Computed values

a single N adatom on Au(100)
functional: r2SCAN+rVV10
adatom–Au bond length (shortest) at the most stable site: 2.02 angstrom
vertical distance above the outermost atom of the clean surface, at the minimum-energy site: 0.92 angstrom
Bader charge at the lowest-energy site: -0.69 e
absolute value of the Hirshfeld-projected spin moment on the adatom, most stable site: 0.00 μB